Simulation summary

According to HISS, the (100) surface plane of AlZn2Cu in Pmmn, no. 59 (t_film = 4.3 Å) has a computed VBM–CBM gap of 0.00 eV.
According to HSE06, a neutral Ti-on-Si antisite (next to 6 Mo) in Ti2MoC2Si in P-6m2 (48-atom cell) has a N(E) within ~0.4 eV of EF of 0.311 states/eV per atom.
According to LDA, the (010) surface plane of CdSr2TeO6 in C2/m, no. 12 (t_film = 11.5 Å) has an ionization energy of 6.41 eV.
At the PBEsol level, niobium replacing tantalum (Nb_Ta) in V2TaSi6 in C222, no. 21 (on 1 of 4 sublattice sites) shows a ΔE_sub of -0.21 eV.
At the LDA level, a two-dimensional structure of LuH2Br in R-3m, no. 166 (2L) shows a computed Eg^dir of 1.517 eV.
At the HISS+SOC level, Fr2VOF5 in I4mm shows a computed Eg^dir of 5.641 eV.
According to SevenNet-0 (machine-learned potential), Zn2ZrTi2SnO10 in Cm has a transverse elastic wave velocity in the polycrystal of 3.033 km/s and an elastic Debye temperature θD of 434.5 K.
According to HSE06, Zn substituting for Fe in Mg2Fe3P in R-3m (1 in 12) (remark: not the ground state; doubtful) has a ΔE_sub of -0.79 eV.
At the mBJ level, tin replacing bismuth (SnBi) in MoBi2O6 in P42/mnm, no. 136 (doped with 25% tin) shows a total spin moment ms of the cell of 1 μ_B and a largest atomic spin magnetic moment of 0.790 μ_B.
At the r2SCAN level, ZnBeGe2As4 in I-4, no. 82 shows an E_f of -0.24 eV per atom.
At the r2SCAN+SOC level, the (0001) surface of Ca3InN3 in P63/m (10.0 Å film) shows a surface formation energy of 0.63 J/m².
According to r2SCAN, a neutral vacancy on the silicon sublattice (VSi) (next to 4 Ge) in Si4CGe3 in P-4m2, no. 115 (64-atom supercell, referenced to the pure elements) has an energy of formation of 1.47 eV.